DFT results

Calculations on a Ga atom (neighbours O at 1.82, 1.83, 1.85 and 1.85 Å; nearest metal Zn at 2.99 Å) in amorphous InGaZnO_x (In/Ga/Zn molar ratio 1/1/2) (pristine, quenched model 8) with HSE06 ΔSCF on r2SCAN geometries (remark: not checked against measurements; a learned potential made the glass) yield a core-electron binding energy shift ΔCEBE of Ga 2p from the Ga mean in the defect-free film of -0.28 eV.
With HSE06 ΔSCF on r2SCAN geometries, we obtain for a Pd atom occupying a Ga lattice site in CuAu-type InGaAs2 (In and Ga in alternate (001) planes (the real alloy is mostly random), charge -1, atom: Ga with 4 As at 2.42 to 2.49 Å, 4.3 Å from the defect) (remark: such values missed their lab check, which had only other elements; one k-point can split like atoms by about 0.3 eV) a Ga 2p XPS chemical shift relative to the defect-free host of -0.40 eV.
With r2SCAN ΔSCF, we obtain for a Ga atom (with a share of the trapped electrons; neighbours O at 1.82, 1.92 and 2.02 Å; nearest metal Ga at 2.56 Å; 1.54 Å from the defect) at an O vacancy (charge 0; the missing O was bonded to 3 Ga; nearest metals Ga at 1.5 Å, Ga at 1.8 Å, Ga at 2.4 Å, Ga at 2.9 Å and In at 3.6 Å) in amorphous In-Ga-O with In:Ga = 1:5 (remark: not checked against measurements; a learned potential made the glass) a core-electron binding energy shift ΔCEBE of Ga 2p from the Ga mean in the defect-free film of -0.48 eV.
Calculations on a Ga atom (bonded to 3 N at 1.93 to 1.97 Å; 1.9 Å from the defect's centre; 1.7 Å into the GaN from the interface at the N face (000-1) of GaN) at an N vacancy (charge +1; 0.9 Å into the GaN from the interface at the N face (000-1) of GaN) in a stack of Al2O3 film on the GaN(0001) substrate with PBEsol ΔSCF on HSE06 geometries (remark: atoms' shifts narrowly missed their lab check; one small model of the interface; the glass has partly ordered) yield a Ga 2p core-level shift (CLS) from the mean binding energy inside the GaN in the absence of the defect of 0.45 eV, an initial-state Ga 2p CLS vs. the mean line of the defect-free GaN interior of 0.81 eV and a total Ga 2p BE shift minus its initial-state part (ref. mean line inside defect-free GaN) of -0.36 eV.
Calculations on a Ga atom (with a share of the trapped electrons; neighbours O at 1.89, 1.91 and 1.96 Å; nearest metal Ga at 2.50 Å; 1.57 Å from the defect) at an O vacancy (charge 0; the missing O was bonded to 3 Ga; nearest metals Ga at 1.6 Å, Ga at 1.6 Å, Ga at 2.9 Å, Zn at 3.7 Å and Ga at 3.7 Å) in amorphous Ga-Zn oxide (Ga:Zn = 5:1) with r2SCAN ΔSCF (remark: not checked against measurements; a learned potential made the glass) yield a core-electron binding energy shift ΔCEBE of Ga 2p from the Ga mean in the defect-free film of -0.90 eV.
With HSE06 ΔSCF on r2SCAN geometries, we obtain for a Ga atom (with a share of the trapped electrons; neighbours O at 1.85, 1.85 and 2.00 Å; nearest metal Ga at 2.43 Å; 1.7 Å from the defect) at an O vacancy (charge 0; the missing O was bonded to 1 In and 2 Ga; nearest metals Ga at 1.1 Å, Ga at 1.7 Å, In at 2.6 Å, In at 3.0 Å and Zn at 3.3 Å) in amorphous In-Ga-Zn oxide (In:Ga:Zn = 2:1:1) (remark: not checked against measurements; a learned potential made the glass) a core-electron binding energy shift ΔCEBE of Ga 2p from the Ga mean in the defect-free film of -0.59 eV.
With PBEsol ΔSCF on r2SCAN geometries, we obtain for a Li atom occupying a Ga lattice site complexed with a S atom occupying an O lattice site in beta-Ga2O3 in #12 (charge -2, on the O site with 3 Ga at 1.84 to 1.94 Å and the Ga site with 4 O at 1.84 to 1.87 Å, atom: Ga with 5 O at 1.95 to 2.13 Å and 1 S at 2.24 Å, 2.2 Å from the defect) (remark: such values missed their lab check, which had only other elements) a gallium 2p core-electron binding energy minus its value at the same site in the defect-free lattice of -0.74 eV and a Ga 2p core-level binding energy shift relative to the average over Ga sites in the perfect crystal of -0.81 eV.
With LAK ΔSCF on r2SCAN geometries, we obtain for a Ga atom (with a share of the trapped electrons; neighbours O at 1.86, 1.93 and 2.12 Å; nearest metal In at 2.74 Å; 1.73 Å from the defect) at an O vacancy holding one H (charge -1; as H on metal; the missing O was bonded to 1 In and 2 Ga; nearest metals Ga at 1.7 Å, Ga at 1.9 Å, In at 2.2 Å, In at 3.2 Å and Ga at 3.5 Å) in amorphous In-Ga-O with In:Ga = 1:2 (remark: not checked against measurements; a learned potential made the glass; the structure isn't a minimum in HSE06; metals trap two of the electrons, and in HSE06 such forms are almost never as stable as charge +1; without the cell's charged background, about 0.2 eV higher per unit of positive charge) a core-electron binding energy shift ΔCEBE of Ga 2p from the Ga mean in the defect-free film of -0.27 eV.
Calculations on an As-on-Ga antisite defect complexed with a C atom occupying an As lattice site in ZB GaAs (charge -1, atom: Ga with 1 C at 2.05 Å and 3 As at 2.49 to 2.52 Å, 2.0 Å from the defect) with r2SCAN ΔSCF (remark: such values missed their lab check, which had only other elements; one k-point can split like atoms by about 0.3 eV) yield a Ga 2p XPS chemical shift relative to the defect-free host of -0.32 eV, a Ga 2p initial-state CLS vs. defect-free bulk of -0.35 eV and a final-state term of the Ga 2p CLS (referenced to the defect-free bulk) of 0.03 eV.
Calculations on a Ga atom (neighbours O at 1.82, 1.85 and 1.86 Å; H at 1.65 Å; nearest metal Zn at 3.03 Å; 1.65 Å from the defect) at an O vacancy holding one H (charge +1; as H on metal; the missing O was bonded to 2 Ga and 1 Zn; nearest metals Zn at 1.9 Å, Ga at 2.0 Å, Ga at 3.1 Å, Zn at 3.3 Å and Zn at 3.5 Å) in amorphous Ga-Zn-O with Ga:Zn = 1:1 with LAK ΔSCF on r2SCAN geometries (remark: not checked against measurements; a learned potential made the glass; without the cell's charged background, about 0.2 eV higher per unit of positive charge) yield a core-electron binding energy shift ΔCEBE of Ga 2p from the Ga mean in the defect-free film of 0.12 eV.
With HSE06 ΔSCF on r2SCAN geometries, we obtain for a Ga atom (with a share of the trapped electrons; neighbours O at 1.92, 1.94 and 2.01 Å; nearest metal Zn at 2.49 Å; 1.58 Å from the defect) at an O vacancy (charge 0; the missing O was bonded to 2 In, 1 Ga and 1 Zn; nearest metals Zn at 1.5 Å, Ga at 1.6 Å, In at 2.7 Å, In at 2.7 Å and Zn at 3.2 Å) in amorphous InGaZnO_x (In/Ga/Zn molar ratio 2/1/2) (remark: not checked against measurements; a learned potential made the glass) a core-electron binding energy shift ΔCEBE of Ga 2p from the Ga mean in the defect-free film of -0.30 eV.
With LAK ΔSCF on r2SCAN geometries, we obtain for a Ga atom (neighbours O at 1.84, 1.87, 1.89 and 2.09 Å; H at 1.77 Å; nearest metal Zn at 2.93 Å; 1.77 Å from the defect) at interstitial H (charge -1; as H on metal; nearest metals Ga at 1.8 Å, In at 1.9 Å, Ga at 3.1 Å, Ga at 3.3 Å and Ga at 3.3 Å) in amorphous In-Ga-Zn oxide (In:Ga:Zn = 1:3:2) (remark: not checked against measurements; a learned potential made the glass; usually not the lowest form at this charge; includes a lasting rearrangement of the glass; without the cell's charged background, about 0.2 eV higher per unit of positive charge) a core-electron binding energy shift ΔCEBE of Ga 2p from the Ga mean in the defect-free film of 0.02 eV.
With LAK ΔSCF on r2SCAN geometries, we obtain for a Ga atom (neighbours O at 1.82, 1.87 and 1.89 Å; H at 1.59 Å; nearest metal Zn at 2.95 Å; 1.59 Å from the defect) at an O vacancy holding one H (charge +1; as H on metal; the missing O was bonded to 2 Ga and 1 Zn; nearest metals Ga at 1.9 Å, Zn at 2.0 Å, Ga at 2.5 Å, Ga at 2.5 Å and Zn at 3.5 Å) in amorphous Ga-Zn oxide (Ga:Zn = 2:1) (remark: not checked against measurements; a learned potential made the glass; includes a lasting rearrangement of the glass; without the cell's charged background, about 0.2 eV higher per unit of positive charge) a core-electron binding energy shift ΔCEBE of Ga 2p from the Ga mean in the defect-free film of 0.33 eV.
Calculations on the nearest metal to an H on metal at an O vacancy holding one H (charge +1) in amorphous InGaZnO_x (In/Ga/Zn molar ratio 3/1/1) with HSE06 ΔSCF on r2SCAN geometries (remark: not checked against measurements; a learned potential made the glass; without the cell's charged background, about 0.2 eV higher per unit of positive charge; some sites include a lasting rearrangement of the glass) yield a Ga 2p BE shift vs. the defect-free film's Ga mean (average of 8 Ga sites) of 0.13 eV, a Ga 2p CLS (min. of 8 Ga sites, site BE minus average Ga BE in the defect-free film) of -0.39 eV, a Ga 2p binding energy minus its mean over Ga atoms in the defect-free film, highest of 8 sites where the atom in question is Ga of 0.65 eV, a relative Ga 2p binding energy (Ga mean in the defect-free film set to zero), mean across the 3 sites with 3 O + 1 H coordination of 0.03 eV, a relative Ga 2p binding energy (Ga mean in the defect-free film set to zero), mean across the 5 sites with 4 O + 1 H coordination of 0.20 eV and an In 3d BE shift vs. the defect-free film's In mean (average of 10 In sites) of 0.15 eV.
With r2SCAN ΔSCF on HSE06 geometries, we obtain for a Ga atom (bonded to 1 H at 1.83 Å and 4 N at 1.96 to 2.02 Å; bonded to the added H; 4.2 Å into the GaN from the interface at the N face (000-1) of GaN) at interstitial H (charge -1; 4.9 Å into the GaN from the interface at the N face (000-1) of GaN) in a stack of Al2SiO5 film on the GaN(0001) substrate (remark: atoms' shifts narrowly missed their lab check; one small model of the interface) a Ga 2p core-level shift (CLS) from the mean binding energy inside the GaN in the absence of the defect of -0.64 eV.
Calculations on a Ga atom (neighbours O at 1.87, 1.92, 1.96 and 2.02 Å; H at 1.73 Å; nearest metal In at 3.03 Å; 1.73 Å from the defect) at interstitial H (charge -1; as H on metal; nearest metals Ga at 1.7 Å, In at 1.9 Å, In at 2.3 Å, Zn at 3.2 Å and Ga at 3.5 Å) in amorphous InGaZnO_x (In/Ga/Zn molar ratio 3/1/2) with r2SCAN ΔSCF (remark: not checked against measurements; a learned potential made the glass; usually not the lowest form at this charge; without the cell's charged background, about 0.2 eV higher per unit of positive charge) yield a core-electron binding energy shift ΔCEBE of Ga 2p from the Ga mean in the defect-free film of 0.11 eV.
With r2SCAN ΔSCF, we obtain for a Ga atom occupying a Hf lattice site complexed with a Sr atom occupying a Hf lattice site in HfZrO4 in #7 (polar orthorhombic phase, Hf and Zr in alternate (001) planes, charge -3, atom: Ga with 5 O at 1.89 to 2.28 Å, part of the defect) (remark: such values missed their lab check, which had only other elements) a ΔEB(Ga 2p) relative to Ga_Hf (q = -1) of -0.25 eV, an initial-state contribution to the Ga 2p core-level shift relative to substitutional Ga on the Hf site in charge state -1 of -0.23 eV and a core-hole screening contribution to the Ga 2p binding-energy shift with respect to substitutional Ga_Hf with charge -1 of -0.02 eV.
With HSE06 ΔSCF on r2SCAN geometries, we obtain for a Ga atom (neighbours O at 1.86, 1.89, 1.97 and 2.16 Å; H at 1.65 Å; nearest metal In at 2.90 Å; 1.65 Å from the defect) at an O vacancy holding two H (charge 0; as two H on metals; the missing O was bonded to 2 In and 2 Ga; nearest metals Ga at 2.2 Å, Ga at 2.2 Å, In at 2.3 Å, In at 2.8 Å and In at 3.4 Å) in amorphous In-Ga oxide (In:Ga = 1:1) (remark: not checked against measurements; a learned potential made the glass) a core-electron binding energy shift ΔCEBE of Ga 2p from the Ga mean in the defect-free film of -0.35 eV.
With r2SCAN ΔSCF, we obtain for a Ga atom (neighbours O at 1.81, 1.81 and 1.84 Å; H at 1.57 Å; nearest metal Ga at 3.01 Å; 1.57 Å from the defect) at interstitial H (charge -1; as H on metal; nearest metals Ga at 1.6 Å, Ga at 1.8 Å, Zn at 2.8 Å, Ga at 3.1 Å and In at 3.2 Å) in amorphous InGaZnO_x (In/Ga/Zn molar ratio 1/4/1) (remark: not checked against measurements; a learned potential made the glass; usually not the lowest form at this charge; without the cell's charged background, about 0.2 eV higher per unit of positive charge) a core-electron binding energy shift ΔCEBE of Ga 2p from the Ga mean in the defect-free film of -0.35 eV.
Calculations on a Ga atom (bonded to 3 N at 1.86 to 1.87 Å; 2.4 Å from the defect's centre; 3.4 Å into the GaN from the interface at the Ga face (0001) of GaN) at an N vacancy (charge +3; 4.2 Å into the GaN from the interface at the Ga face (0001) of GaN) in a stack of pseudomorphic Al0.25Ga0.75N on GaN(0001) with r2SCAN ΔSCF on HSE06 geometries (remark: atoms' shifts narrowly missed their lab check; one small model of the interface; the alloy is an ordered stand-in; a final state kept from drawing electrons into an empty level) yield a Ga 2p chemical shift relative to the same atom in the absence of the defect of 1.82 eV.
Calculations on a Ga atom (bonded to 1 O at 2.08 Å and 2 As at 2.62 to 2.66 Å; 0.0 Å from the defect's centre; 0.1 Å into the GaAs from the interface) at a Ga dangling bond (backed by two As and one O) (charge -1; 0.1 Å into the GaAs from the interface) in a stack of Al2O3/GaAs(001) stack (Ga-terminated substrate) with PBEsol ΔSCF on HSE06 geometries (remark: atoms' shifts narrowly missed their lab check; one small model of the interface) yield a Ga 2p core-level shift (CLS) from the mean binding energy inside the GaAs in the absence of the defect of -0.92 eV, an initial-state Ga 2p CLS vs. the mean line of the defect-free GaAs interior of -1.40 eV and a total Ga 2p BE shift minus its initial-state part (ref. mean line inside defect-free GaAs) of 0.48 eV.
With r2SCAN ΔSCF on HSE06 geometries, we obtain for a Ga atom (bonded to 3 O at 1.86 to 1.92 Å and 1 N at 1.87 Å; bonded to the added N; 0.6 Å into the amorphous InGaZn4O7 from the interface) at an O vacancy with added N (charge -1; 0.9 Å into the amorphous InGaZn4O7 from the interface) in a stack of a-HfO2 on a-InGaZn4O7 (remark: atoms' shifts narrowly missed their lab check; one small model of the interface) a Ga 2p binding energy shift relative to the average inside the defect-free amorphous InGaZn4O7 of -0.68 eV.
Calculations on a Ga atom (with a share of the trapped electrons; neighbours O at 1.98, 1.98 and 2.12 Å; nearest metal Ga at 3.11 Å; 2.49 Å from the defect) at interstitial H (charge -1; as a hydroxyl; nearest metals Zn at 2.5 Å, Ga at 2.5 Å, Zn at 2.6 Å, Ga at 2.7 Å and Zn at 2.8 Å) in amorphous Ga-Zn-O with Ga:Zn = 1:2 with LAK ΔSCF on r2SCAN geometries (remark: not checked against measurements; a learned potential made the glass; it may ionize in a larger cell; metals trap two of the electrons, and in HSE06 such forms are almost never as stable as charge +1; without the cell's charged background, about 0.2 eV higher per unit of positive charge) yield a core-electron binding energy shift ΔCEBE of Ga 2p from the Ga mean in the defect-free film of -1.07 eV.
With PBEsol ΔSCF on HSE06 geometries, we obtain for a Ga atom (bonded to 4 As at 2.46 Å; 7.8 Å into the GaAs from the interface) in a stack of AlAs grown pseudomorphically on GaAs(001) (remark: atoms' shifts narrowly missed their lab check; one small model of the interface) a Ga 2p XPS peak shift toward higher binding energy from the average position inside the GaAs of 0.00 eV, an initial-state contribution to the Ga 2p core-level shift relative to the mean line inside the GaAs of 0.00 eV and a Ga 2p final-state shift vs. the mean BE inside the GaAs layer of 0.00 eV.